Calculated properties

According to PBE+D3, Al₅Ga₇C₃ in P1, No. 1 (remark: doubtful: it includes the strain energy of another functional's geometry) has a mixing energy relative to Ga₄C and Al₄C in the R3̄m structure of -11.57 meV per atom.